Calculated properties

Within r2SCAN+rVV10, a free-standing (211) film of 5 cation layers cut from antipolar orthorhombic (Pbca) HfO2 (indexed on a 10.0 × 5.2 × 5.0 Å cell, in-plane lattice relaxed, with areas as cut, bare) (remark: not checked against measurements) is found to have a mean Bader charge of the cations in cation layer 1, counted inward from the surface and averaged over the two faces of 2.63 e, a mean Bader charge of the cations in cation layer 2, counted inward from the surface and averaged over the two faces of 2.66 e and a mean Bader charge of the cations in cation layer 3, counted inward from the surface and averaged over the two faces of 2.66 e.
an unsupported (001) nanosheet comprising 5 cationic layers of antipolar Pbca-Hf0.5Zr0.5O2 (indexed on a 10.0 × 5.2 × 5.1 Å cell, Hf and Zr in alternate planes, bare) was studied in r2SCAN+rVV10 (remark: not checked against measurements), where its mean Bader charge of the cations in cation layer 1, counted inward from the surface and averaged over the two faces equals 2.58 e, its mean Bader charge of the cations in cation layer 2, counted inward from the surface and averaged over the two faces equals 2.67 e and its mean Bader charge of the cations in cation layer 3, counted inward from the surface and averaged over the two faces equals 2.67 e.
Within r2SCAN+rVV10, a freestanding (100)-oriented tetragonal ZrO2 (P42/nmc) thin film with a thickness of 8 cation layers (indexed on a 3.6 × 3.6 × 5.2 Å cell, with 3 NH3 taken up on each face per 37 Å² cell) (remark: not checked against measurements) is found to have a mean Bader charge of the cations in cation layer 1, counted inward from the surface and averaged over the two faces of 2.65 e, a mean Bader charge of the cations in cation layer 2, counted inward from the surface and averaged over the two faces of 2.69 e, a mean Bader charge of the cations in cation layer 3, counted inward from the surface and averaged over the two faces of 2.68 e and a mean Bader charge of the cations in cation layer 4, counted inward from the surface and averaged over the two faces of 2.69 e.